We ran ωB97M-V//ωB97X-D3(BJ) on gaseous Rh(OMe)2⁺ (rearranged, cation of: dimethoxorhodium) and found that its spin multiplicity of the ground state is 1.
We ran ωB97M-V//ωB97X-D3(BJ) on gaseous WCl3Br2⁻ (anion of: dibromotrichlorotungsten) and found that its spin multiplicity of the ground state is 3.
We ran ωB97M-V//ωB97X-D3(BJ) on gaseous BF2(NH3)⁻ (in loosely held pieces, anion of: amminedifluoroboron) and found that its spin multiplicity of the ground state is 1.
We ran ωB97M-V//ωB97X-D3(BJ) on gaseous RuH(PF3) (name: hydrido(trifluorophosphine)ruthenium) and found that its spin multiplicity of the ground state is 2.
We ran ωB97M-V//ωB97X-D3(BJ) on gaseous SiMe(OH) (name: hydroxo(methyl)silicon) and found that its spin multiplicity of the ground state is 1.
When gaseous V(SiMe3)4 is calculated with ωB97M-V//PBE0-D3(BJ), the ground-state spin multiplicity is 2.
We ran ωB97M-V//ωB97X-D3(BJ) on gaseous MoO(OEt) (name: ethoxooxomolybdenum) and found that its spin multiplicity of the ground state is 4.
When gaseous Mo(NtBu)2⁺ (cation of: bis(tert-butylimido)molybdenum) is calculated with ωB97M-V//ωB97X-D3(BJ), the spin multiplicity of the ground state is 2.
When gaseous NbCl3⁻ (anion of: niobium trichloride) is calculated with ωB97M-V//ωB97X-D3(BJ), the spin multiplicity of the ground state is 4.
We ran ωB97M-V//ωB97X-D3(BJ) on gaseous TeO (name: tellurium monoxide) and found that its spin multiplicity of the ground state is 3.
When gaseous ZrH is calculated with ωB97M-V//PBE0-D3(BJ) (remark: spin-orbit coupling is treated only roughly; a ground state's spin is unsure), the ground-state spin multiplicity is 4.
We ran ωB97M-V//ωB97X-D3(BJ) on gaseous Ir(CH3CH(CH3)O)F5 and found that its ground-state spin multiplicity is 4.
When gaseous Ni(EtCp)⁺ (cation of: (ethylcyclopentadienyl)nickel) is calculated with ωB97M-V//ωB97X-D3(BJ) (remark: a ground state's spin is unsure), the spin multiplicity of the ground state is 3.
When gaseous MnO2Cl (name: chlorodioxomanganese) is calculated with ωB97M-V//ωB97X-D3(BJ) (remark: a ground state's spin is unsure), the spin multiplicity of the ground state is 3.
We ran ωB97M-V//ωB97X-D3(BJ) on gaseous Nb(O)Me2⁺ (cation of: dimethyloxoniobium) and found that its spin multiplicity of the ground state is 1.
When gaseous nacnac⁺ (rearranged, cation of: the neutral radical of the N,N'-dimethyl-2,4-pentanediiminato ligand) is calculated with ωB97M-V//ωB97X-D3(BJ), the spin multiplicity of the ground state is 1.